Simulation summary

1. Co₃In₂O₈ (No. 12): GGA-PBEsol bulk modulus 191 GPa
2. Sr₂GeAsSb (No. 2): GGA-PBEsol (remark: doubtful: it relaxed to a cell whose proportions differ from the given one's by over 8%) bulk modulus 29 GPa
3. Ni18Al4GaSi (I4/mmm): PET-OMat-S (machine-learned potential) bulk modulus 190 GPa
4. Sc₄Pd₂NiZn (No. 166): PET-OMat-S (machine-learned potential) bulk modulus 97 GPa
5. Ru₅Pt₂ (No. 71): GGA-PBEsol bulk modulus 324 GPa
6. Mg₅S₄Se (No. 139): GGA-PBEsol bulk modulus 75 GPa
7. SrYLuF₈ (No. 5): PET-MAD-S 1.6 (machine-learned potential) bulk modulus 92 GPa
8. Ag₂Cu₂Pd (No. 38): SevenNet-0 (machine-learned potential) bulk modulus 121 GPa
9. Sr3LaAg2Zn2 (Cm): r²SCAN bulk modulus 31 GPa
10. WMoS₂Se₂ (No. 10): rVV10 bulk modulus 54 GPa
11. ScRu₂Bi (No. 225): PET-MAD-S 1.6 (machine-learned potential) bulk modulus 160 GPa
12. Ti₃CrCN₃ (No. 160): GGA-PBEsol bulk modulus 286 GPa